Computed values

Task: estimate the BLYP result for TaRhCu$_{4}$ (space group #216).
Answer: mean atomic volume 13.5 Å^3/atom